Simulation summary

Crystal; Theory; Result
F-43m InP(110) on P-3m1 HfSe2(0001); r²SCAN+rVV10 with HSE06 band edges; "band offset VBM(InP) − VBM(HfSe2) 0.213 eV; band offset CBM(InP) − CBM(HfSe2) 0.596 eV"
I41/a CaWO4 (001)/P4/mmm TlAlF4 (001) heterointerface; r²SCAN+rVV10 with HSE06 band edges; "band offset VBM(CaWO4) − VBM(TlAlF4) -1.37 eV; band offset CBM(CaWO4) − CBM(TlAlF4) -1.05 eV"